[r²SCAN] chalcopyrite CuGaS2 (space group I-42d), Ru substituting for Cu, 1 in 10: lattice constant a = 5.333 Å, lattice constant c = 10.54 Å, mean distance from the doped site to its 4 nearest neighbours = 2.373 Å, change in volume per atom = 0.790 %
[r2SCAN+SOC] Ti₃Mo₃Al₂ (space group R32), (101̄0) slab, 8.1 Å film: calculated band gap = 0.00 eV
[HSE12s] TiIrO₄ (space group I4₁md): calculated band gap = 0.00 eV
[DFT-LDA] Mg5Sb (space group Cmmm), (100) surface, 4.4 Å film (remark: doubtful: it includes the strain energy of another functional's geometry): surface energy = 0.82 J/m²
[HSE] Y₄SeS₂ (space group R3̄m), (112̄0) slab, 7.7 Å film: density of states within about 0.2 eV of the Fermi level = 0.567 states/eV per atom
[r²SCAN] Nb₄AlC₃ MAX phase, substitutional Li on the Al site, 12.5% Li: density of states within about 0.4 eV of the Fermi level = 0.260 states/eV per atom
[HISS] NiIn2GeO6 (space group R3), Fe substituting for Ge, 1 in 4: calculated widest gap near the Fermi level = 3.006 eV, calculated gap between filled and empty levels = 0.000 eV, net spin moment of the cell = 12 μB, largest spin moment on one atom = 4.037 μB
[sX-LDA] RbSrCl₂Br (space group P4/mbm), (100) slab, 3.8 Å film: electron affinity = 2.29 eV
[GGA-PBEsol] Fe2Co4CGe2, (101) film, about 12 Å thick ({111} on the underlying cubic axes) (remark: doubtful): lattice constant a = 5.037 Å, lattice constant b = 8.831 Å, mean distance to the nearest neighbour = 1.982 Å, height between the outermost atoms = 10.65 Å
[r2SCAN+rVV10] TaNbNi2 (space group Imma): density of states within about 0.4 eV of the Fermi level = 0.568 states/eV per atom, energy of mixing from TaNi and NbNi in the P4/nmm structure = 1.147 meV/atom
[rMS-RPBEl] Cd2ZnSeTe2 (space group Cmc21), (100) surface, 13.2 Å film: ionization potential = 5.35 eV
[EV93] Ba₂Cu₂BiS₅ (space group C2/m), (010) slab, 4.0 Å film: work function = 3.82 eV